Computed values

According to r2SCAN+rVV10, a short-circuited TiN(111)/Hf$_{0.5}$Zr$_{0.5}$O$_{2}$(001)/TiN(111) capacitor with a polar Pca2_1 film and Ti-terminated electrodes (8 cation planes thick, ordered alloy, rock-salt TiN strained to fit the film, abrupt single-domain model, polarization counted from cubic fluorite, with Y in place of all the outermost cations and 1/2 O removed for each outermost cation at its top interface, polarized toward the top interface, planes counted from the interface that the polarization points away from) (remark: not checked against measurements) has a N(E$_{F}$) in cation plane 7 of 0.018 per eV per cation and a N(E$_{F}$) in cation plane 8 of 0.17 per eV per cation.